r²SCAN on HSE06 geometries run on monoclinic hafnium oxide (P21/c), S on the O site complexed with interstitial H, charge 0, spin 1/2, on the O site with 3 Hf at a mean 2.08 Å, about C1 symmetry, nucleus: O with 3 Hf at 2.08 to 2.12 Å, 4.16 Å from the atom with the most spin (remark: this charge is never the stable one) finished: CQ(¹⁷O) = -1.18 MHz, Voronoi atomic spin population ρ = 0.030 electrons